DFT results

## glassy InGaZnO4, Ga atom (neighbours O at 1.95, 1.97, 2.05, 2.07 and 2.07 Å; H at 1.70 Å; nearest metal Ga at 3.02 Å; 1.7 Å from the defect) at interstitial H (charge -1; as H on metal; nearest metals Ga at 1.7 Å, Zn at 1.8 Å, Ga at 2.9 Å, Zn at 2.9 Å and Ga at 3.2 Å)
r²SCAN results
remark: not checked against measurements; a learned potential made the glass; usually not the lowest form at this charge; without the cell's charged background, about 0.2 eV higher per unit of positive charge; with the core hole its sign may differ
initial-state Ga 1s binding-energy shift (relative to its element's mean in the defect-free film): -0.09 eV
initial-state Ga 1s binding-energy shift (relative to the same atom without the defect): -0.20 eV

## glassy Ga2O3, Ga atom (with a share of the trapped electrons; neighbours O at 1.88, 1.91 and 1.95 Å; nearest metal Ga at 2.44 Å; 3.81 Å from the defect) at interstitial H (charge -1; as a hydroxyl; nearest metals Ga at 2.4 Å, Ga at 2.5 Å, Ga at 2.5 Å, Ga at 2.6 Å and Ga at 2.7 Å)
r²SCAN results
remark: not checked against measurements; a learned potential made the glass; metals trap two of the electrons, and in HSE06 such forms are almost never as stable as charge +1; includes a lasting rearrangement of the glass; without the cell's charged background, about 0.2 eV higher per unit of positive charge; with the core hole its sign may differ
initial-state Ga 1s binding-energy shift (relative to its element's mean in the defect-free film): 0.05 eV
initial-state Ga 1s binding-energy shift (relative to the same atom without the defect): -0.21 eV

## In-Ga-Zn oxide (amorphous, 1:3:2 metal atomic ratio), Ga atom (bonded to 4 O; 3.69 Å from the defect) at interstitial H (charge -1; as H on metal; nearest metals Zn at 1.6 Å, In at 2.1 Å, Ga at 2.4 Å, Ga at 3.1 Å and Ga at 3.2 Å)
r²SCAN results
remark: not checked against measurements; a learned potential made the glass; usually not the lowest form at this charge; includes a lasting rearrangement of the glass; without the cell's charged background, about 0.2 eV higher per unit of positive charge; with the core hole its sign may differ
initial-state Ga 1s binding-energy shift (relative to its element's mean in the defect-free film): 0.10 eV
initial-state Ga 1s binding-energy shift (relative to the same atom without the defect): -0.60 eV